bare anatase TiO2(001), etch step *TiBr3 + HBr(g) → *TiBr3-Br + H (on 1 O), where Br is shared with Ti (HBr splitting its H-Br bond; once the site has reacted with 3 HBr), 1.28 nm² surface cell | r²SCAN+rVV10 (remark: the saddle covers only a later part of the step; the surface is metastable, as it has a lower form) | zero-point correction to the activation barrier (from an intermediate) -0.12 eV | ΔZPE of the transition state relative to the separated reactants 0.03 eV
SnF4(001), reaction Sn* + 4 F* + 2 H2O(g) → Sn vacancy + SnF2(OH)2(g) + 2 HF(g) at a top Sn atom (originally bonded to 6 F), 1.65 nm² cell | RPBE//r²SCAN+rVV10 (remark: r2SCAN+rVV10 missed its lab check on which materials etch) | energy change of the overall reaction per etched atom 1.95 eV
amorphous In-Ga oxide (In:Ga = 1:5), O atom (bonded to 4 Ga; 3.28 Å from the defect) at interstitial H (charge -1; as H on metal; nearest metals Ga at 1.9 Å, In at 1.9 Å, Ga at 3.0 Å, Ga at 3.2 Å and Ga at 3.5 Å) | HSE06 on r²SCAN geometries (remark: such values missed their lab check; a learned potential made the glass; usually not the lowest form at this charge; the sign means little, as η is near 1) | nuclear quadrupole coupling constant C_Q of ¹⁷O 3.35 MHz
amorphous InGaZnO4 quenched at 3 K/ps, O atom (bonded to 1 In, 1 Ga and 2 Zn; 2.82 Å from the defect) (the higher in coupling of 2 such) at an O vacancy with one H 3.7 Å away (charge -1; as H on metal; the missing O was bonded to 1 In, 1 Ga and 2 Zn; the metals nearest to the vacant site are Ga at 1.2 Å, Ga at 1.7 Å, Ga at 2.8 Å, Zn at 3.0 Å and In at 3.3 Å) | LAK on r²SCAN geometries (remark: such values missed their lab check; a learned potential made the glass; it may ionize in a larger cell; metals trap two of the electrons, and in HSE06 such forms are almost never as stable as charge +1) | nuclear quadrupole coupling constant C_Q of ¹⁷O 3.45 MHz
zinc-containing Σ = 5 (001) twist boundary in face-centred cubic Rh, dopant on Rh site, 2.77 dopant atoms/nm² | r²SCAN + Landauer transport (remark: this method missed its lab check on pure metals' clean boundaries; may not be converged) | RA_doped − RA_clean 0.095 fΩ m² | ASR (area-specific resistance) 0.494 fΩ m² | mean electron reflection probability 54.0 % | Landauer conductance per unit area 1.094 ×10¹⁵ S/m²
H2 on Al/Co-terminated CoAl(110) with 6.6 preadsorbed H atoms/nm², surface cell area 0.91 nm² | optB88-vdW//rev-vdW-DF2 (remark: the same calculation in rev-vdW-DF2 missed its lab check on clean surfaces; a stray imaginary mode, so a lower structure may lie near; an adsorbed state may be short-lived; only a state on top of the layer, and a chemisorbed one may have been missed) | ΔE_ads (negative for stable adsorption) -0.06 eV
elementary step SiHCl3(ads) → SiHCl2(ads) + Cl(ads) on CO-precovered (5.7 nm⁻²) δ-Ni2Si(100) with Ni termination, indexed in the b < a < c setting, surface cell area 1.05 nm² | optB88-vdW//rev-vdW-DF2 (remark: the same calculation in rev-vdW-DF2 missed its lab check on clean surfaces' barriers; the layer rearranges into a higher form than its reference, and a lower one may exist; the saddle has no imaginary mode on a rigid slab; the barrier may be too low, as DFT didn't follow the whole path) | activation energy of the reverse reaction from the separately adsorbed products 1.14 eV
amorphous In-Ga-Zn oxide (In:Ga:Zn = 2:3:1), O atom (neighbours Ga at 1.84 Å (which has 4 O), Ga at 1.97 Å (5 O), In at 2.09 Å (6 O)), defect-free, quenched sample 8, 1 eV broadening, energy scale calibrated to ZnO's measured peak | LAK with a full core hole on r²SCAN geometries (remark: not checked against measurements; a learned potential made the glass) | X-ray absorption cross-section σ at O K-edge peak 1 of 2 1.29 Mb | cross section at the 2nd of 2 maxima in the O K-edge NEXAFS 0.95 Mb
gaseous GaCl2(NiPr2), name: dichloro(diisopropylamido)gallium | ωB97M-V//ωB97X-D3(BJ) | Ga-centred 4s character of the orbital holding the additional electron in the structurally relaxed anion 32 % | Ga-centred 4p character of the orbital holding the additional electron in the structurally relaxed anion 24 % | Cl-centred 3p character of the orbital holding the additional electron in the structurally relaxed anion 19 % | N-centred 2p character of the orbital holding the additional electron in the structurally relaxed anion 14 % | proportion of the added electron's orbital lying outside the occupied shells of the free atoms at the optimized anion geometry 6 % | rms radius of the anion orbital holding the extra electron after geometry relaxation 2.1 Å
cubic boron arsenide in F-43m, scandium on the boron site, spin-polarized, total moment 1 μB at charge state +1 and 0 μB at charge state 0 | HSE06 + one-dimensional multiphonon theory (remark: it has rearranged away from the named sites; from an extrapolated curve; such values missed their lab check badly, and real capture can be far faster) | σ_p (direct multiphonon, 300 K, q = 0) 4.3e-15 cm² | σ_p (direct multiphonon, 150 K, q = 0) 8.7e-16 cm² | σ_p (direct multiphonon, 450 K, q = 0) 6.3e-15 cm² | direct multiphonon hole capture coefficient at 300 K for the defect in charge state 0 7.3e-08 cm³/s | activation energy of the hole capture cross section near 300 K for charge state 0 0.04 eV
Si(110), with one H on each top Si atom, O atom (bonded to 2 Si of the surface) of reacted N2O (split into N2 (with no bond to the surface) and O (on Si)), coverage 0.80 per nm² | r²SCAN ΔSCF on r²SCAN+rVV10 geometries (remark: other products may be lower) | O 1s binding energy (referenced to the vacuum level of the adsorbate-free surface, calibrated to one measured line) 535.96 eV
hydroxylated α-Al2O3(0001), with 15.3 bridging OH per nm², N atom (in a molecule with no bond to the surface; bonded to H, C and Si; accepting an H bond from O) of intact adsorbed SiH2(NHtBu)2, coverage 0.73 per nm² | r²SCAN ΔSCF on r²SCAN+rVV10 geometries (remark: its lab check passed, but had no case like this) | N 1s binding energy (referenced to the vacuum level of the adsorbate-free surface, calibrated to one measured line) 402.89 eV